Crystal & Space group & System & Theory & Remark & Result \\
\hline
tetragonal CoPt$_9$Cu$_2$ & No. 123 & neutral Pt vacancy (site 4 of 4), 48-site supercell & DFT-r2SCAN & - & average outward relaxation of the first-neighbor shell around the defect -0.054 angstrom; maximum atomic displacement in the host lattice 0.094 angstrom \\
rhombohedral Pd$_3$AuBi$_6$Sb$_2$ & No. 148 & (0001) face, d$_{slab}$ = 11.9 Å & DFT-PBEsol & - & DOS near E$_F$ (about ±0.2 eV) 0.549 states/eV per atom \\
monoclinic Ga$_3$Al$_2$NP$_4$ & No. 8 & Ge replacing P (site 1 of 4), sublattice concentration 1/12 & DFT-PBEsol & - & theoretical largest gap near E$_F$ 0.379 eV; theoretical E$_{gap}$ (HOMO-LUMO) 0.000 eV \\
MgCu4P2 & - & (001) film, about 9 Å thick (on the ordered crystal's own axes) & vdW-DF2 & - & DOS near E$_F$ (about ±0.2 eV) 0.161 states/eV per atom \\
rhombohedral AuAg$_{12}$Sn$_6$ & No. 148 & neutral Ag self-interstitial, 38-atom cell, chemical potentials of the pure elements & BEEF-vdW & doubtful: it includes the strain energy of another functional's geometry & E$_{form}$ 0.5 eV \\
monoclinic AgInSeTe & No. 9 & - & PET-MAD-S 1.6 (machine-learned potential) & - & Hill-averaged shear modulus G$_H$ 12.11 GPa; VRH-averaged elastic modulus E 33.20 GPa; ν$_{VRH}$ 0.371; longitudinal acoustic velocity (polycrystalline average) 3.199 km/s; shear sound speed (polycrystalline) 1.448 km/s; Debye temperature from elastic wave velocities 155.0 K \\
tetragonal BaCaGa & No. 129 & - & DFT-PBEsol & - & formation energy per atom -0.3 eV atom⁻¹ \\
chalcopyrite-type CuPN$_2$ & - & Ru replacing Cu, x_Ru = 6.25% & DFT-r2SCAN & - & net spin magnetization integrated over the cell 1 Bohr magnetons; largest local magnetic moment (spin contribution) 0.621 Bohr magnetons \\
trigonal In$_2$GaAl$_3$Sb$_6$ & No. 156 & neutral In vacancy (site 1 of 2), 36-atom cell, chemical potentials of the pure elements & WC & doubtful: it includes the strain energy of another functional's geometry & E$_{form}$ 1.8 eV \\
1T-SiTe$_2$ & - & Se replacing Si, x_Se = 25% & r2SCAN+D3(BJ) & - & a 3.829 angstrom; c 6.694 angstrom; ⟨d⟩ from the doped site to its 6 NNs 2.842 angstrom; change in cell volume per atom 1.988 % \\
Nb3MoRu & C2/c & V substituting for Mo, 1 in 6 & DFT-r2SCAN & - & a 4.517 angstrom; lattice constant b 16.19 angstrom; c 4.512 angstrom; ⟨d⟩ from the doped site to its 8 NNs 2.744 angstrom; change in cell volume per atom -0.457 % \\
Cd2Hg3Zn2Te7 & Cm & Se substituting for Te (site 3 of 7), 1 in 21 & DFT-r2SCAN & - & ΔE$_{sub}$ -0.1 eV \\
orthorhombic PdPtS$_4$ & No. 43 & - & DFT-HSE06 & doubtful: it includes the strain energy of another functional's geometry & mixing enthalpy with respect to Pnnm PtS$_2$ and Pnnm PdS$_2$ 16.6 meV per atom \\
tetragonal Pt$_8$Ni & No. 139 & (100) face, d$_{slab}$ = 4.1 Å & DFT-PBEsol & - & largest local magnetic moment (spin contribution) 0.718 Bohr magnetons \\
cubic Ba$_4$As$_2$S & No. 227 & - & HLE17 & - & harmonic average of the effective mass of holes over crystal directions 2.308 m0 \\
rhombohedral Sr$_3$Ca$_5$ & No. 166 & - & r2SCAN-L & - & DOS near E$_F$ (about ±0.4 eV) 1.185 states/eV per atom \\